{"compound": "Bi4PO4Cl", "space_group": "C2/m", "method": "PBE", "unit-cell parameter a [angstrom]": 12.60, "lattice parameter b [angstrom]": 3.880, "c [angstrom]": 8.140, "mass per unit volume [g/cc]": 8.241, "⟨dNN⟩ [angstrom]": 2.399, "angle between the a and c axes of the conventional cell [degrees]": 102.0}
{"compound": "barium zirconium niobium oxide Ba3ZrNb2O9", "space_group": "Cmmm, No. 65", "method": "PBE", "computed VBM–CBM gap [eV]": 0.00}
{"compound": "Zr4As5P3", "space_group": "Pm", "system": "+1.5% shear strain between [010] and [100]", "method": "LDA", "average DOS within approximately ±0.4 eV of the Fermi level [states/eV per atom]": 0.189, "elastic strain energy [meV atom⁻¹]": 1.505, "shear stress [GPa]": 1.818}
{"compound": "Pb2SSe", "space_group": "P2/m", "method": "r²SCAN", "remark": "doubtful", "CBM effective mass [m0]": 0.16}
{"compound": "ordered WS1.5Se0.5", "space_group": "R3m, No. 160", "method": "GFN1-xTB (tight binding)", "cell volume per atom [A^3/atom]": 17.3}
{"compound": "Co6ZrSi2Ge4", "space_group": "P-6m2, No. 187", "method": "optB88-vdW", "cell volume per atom [A^3/atom]": 13.0}
{"compound": "chromium gallium fluoride CrGaF5", "space_group": "Immm, No. 71", "system": "+1.5% biaxial strain in the (010) plane", "method": "PBEsol", "unit-cell parameter a [angstrom]": 3.804, "lattice parameter b [angstrom]": 6.219, "c [angstrom]": 7.757, "mass per unit volume [g/cc]": 3.922, "⟨dNN⟩ [angstrom]": 1.911, "d_min(Ga–first shell) [angstrom]": 1.892}
{"compound": "HfTi2WN4", "space_group": "P3m1", "system": "at 4.5 GPa", "method": "LDA", "average DOS within approximately ±0.2 eV of the Fermi level [states/eV per atom]": 0.509}
{"compound": "Cu2Ag2PF", "space_group": "P4mm, No. 99", "method": "LDA", "mass per unit volume [g/cc]": 7.607, "⟨dNN⟩ [angstrom]": 2.232, "unit-cell parameter a [angstrom]": 4.126, "c [angstrom]": 5.038, "d_avg (F site to first-shell neighbours) [angstrom]": 2.174}
{"compound": "TiSi2O6", "space_group": "C222, No. 21", "system": "-1% uniaxial strain along [100]", "method": "PET-OMat-S+D3(BJ) (machine-learned potential)", "elastic strain energy [meV atom⁻¹]": 0.504, "longitudinal stress in uniaxial tension (+) or compression (−) [GPa]": -0.910}
{"compound": "Ge2SeTe", "space_group": "P3m1", "system": "+1.5% uniaxial strain along [11-20]", "method": "HSE06", "computed VBM–CBM gap [eV]": 0.47}
{"compound": "Li3As", "space_group": "P63/mmc", "method": "PBE", "bulk elastic modulus [GPa]": 35}
{"compound": "Ag-Cu-Sn compound Ag5CuSn2", "space_group": "Pm, No. 6", "system": "-3% uniaxial strain along [100]", "method": "PBE", "average DOS within approximately ±0.2 eV of the Fermi level [states/eV per atom]": 0.261, "elastic strain energy [meV atom⁻¹]": 3.675, "longitudinal stress in uniaxial tension (+) or compression (−) [GPa]": -1.886}
{"compound": "tin carbide SnC", "space_group": "P6_3mc, No. 186", "method": "LDA", "computed direct band gap [eV]": 1.091}
{"compound": "ordered EuGa0.5Al1.5", "space_group": "R-3m, No. 166", "system": "-1.5% biaxial strain in the (0001) plane", "method": "PBEsol", "unit-cell parameter a [angstrom]": 5.491, "c [angstrom]": 13.90, "mass per unit volume [g/cc]": 6.240, "⟨dNN⟩ [angstrom]": 2.913, "d_min(Eu–first shell) [angstrom]": 3.219, "maximum distance from Eu to its first-shell neighbors [angstrom]": 3.522}
{"compound": "cerium zirconium oxide Ce2ZrO6", "space_group": "P-3m1, No. 164", "method": "PBE", "hole eff. mass (directional harmonic avg.) [m0]": 1.882}
{"compound": "Au2AsPO8", "space_group": "C2, No. 5", "system": "+1% biaxial strain in the (001) plane", "method": "SevenNet-l3i5 (machine-learned potential)", "cell volume per atom [A^3/atom]": 16.1}
{"compound": "Mg-In compound MgIn3", "space_group": "P4/mmm, No. 123", "system": "started as P4/mmm", "method": "PBE+D3(BJ)", "cell volume per atom [A^3/atom]": 24.2}
{"compound": "GeSiO4", "space_group": "P63", "system": "-0.5% biaxial strain in the (0001) plane", "method": "PBE", "hole eff. mass (directional harmonic avg.) [m0]": 2.191, "elastic strain energy [meV atom⁻¹]": 0.247, "mean in-plane stress (negative in compression) [GPa]": -0.360}
{"compound": "copper zinc selenide CuZnSe2", "space_group": "R3m, No. 160", "system": "-1% biaxial strain in the (0001) plane", "method": "r²SCAN", "unit-cell parameter a [angstrom]": 3.876, "c [angstrom]": 19.54, "mass per unit volume [g/cc]": 5.622, "⟨dNN⟩ [angstrom]": 2.387, "d_min(Cu–first shell) [angstrom]": 2.367, "maximum distance from Cu to its first-shell neighbors [angstrom]": 2.402}
{"compound": "lead titanium tin oxide Pb2TiSnO6", "space_group": "I4/m, No. 87", "method": "LDA", "remark": "doubtful", "hole eff. mass (directional harmonic avg.) [m0]": 0.583}
{"compound": "ordered Sn0.5Ge0.5Se", "space_group": "Cmc2_1, No. 36", "system": "+1.6% biaxial strain in the (100) plane", "method": "rev-vdW-DF2", "computed VBM–CBM gap [eV]": 0.36}
{"compound": "alpha-Ge3N4", "system": "+1% uniaxial strain along [0001]", "method": "PBE", "average Poisson strain [%]": -0.229}
{"compound": "strontium lithium gold antimonide SrLi3AuSb2", "space_group": "R3m, No. 160", "method": "MACE-MPA-0 (machine-learned potential)", "E_f [eV/atom]": -0.72}
{"compound": "zinc thallium gallium oxide ZnTlGaO4", "space_group": "R3m, No. 160", "system": "+2.25% biaxial strain in the (10-10) plane", "method": "PBEsol", "elastic strain energy [meV atom⁻¹]": 7.310, "mean in-plane stress (negative in compression) [GPa]": 4.373}
{"compound": "Ca3SiS", "space_group": "P3m1", "method": "HSE06+D3(BJ)-ATM", "computed VBM–CBM gap [eV]": 1.44}
{"compound": "Ta-Nb-Ti-Co compound TaNb2TiCo8", "space_group": "P3m1, No. 156", "method": "SevenNet-0 (machine-learned potential)", "arithmetic mean of the Voigt and Reuss shear moduli [GPa]": 48.13, "polycrystalline Young's modulus (Hill) [GPa]": 134.2, "single-crystal elastic constant C11 [GPa]": 295.1, "single-crystal elastic constant C12 [GPa]": 179.9, "single-crystal elastic constant C13 [GPa]": 166.5, "single-crystal elastic constant C33 [GPa]": 294.9}
{"compound": "PdNiSi2", "space_group": "P21/m", "system": "+2% biaxial strain in the (001) plane", "method": "MACE-MPA-0 (machine-learned potential)", "elastic strain energy [meV atom⁻¹]": 6.710, "mean in-plane stress (negative in compression) [GPa]": 3.855}
{"compound": "ordered Al0.75Ga0.25P", "space_group": "P-43m, No. 215", "system": "+1.6% biaxial strain in the (111) plane, other dimensions held", "method": "GW (G₀W₀@PBEsol)", "computed direct band gap [eV]": 2.157}
{"compound": "barium aluminum zirconium oxide BaAl2ZrO6", "space_group": "Imm2, No. 44", "method": "rigid-ion Morse (force field)", "remark": "without LO-TO splitting", "top zone-centre optical mode [1/cm]": 858}
{"compound": "magnesium cadmium zinc selenide MgCdZn2Se4", "space_group": "Cm, No. 8", "method": "PBE+D3(BJ)", "E_f [eV/atom]": -0.75}
{"compound": "zinc-blende HgSe", "space_group": "F-43m, No. 216", "system": "+2.4% biaxial strain in the (111) plane, other dimensions held", "method": "r2SCAN+rVV10", "elastic strain energy [meV atom⁻¹]": 11.54, "mean in-plane stress (negative in compression) [GPa]": 2.574}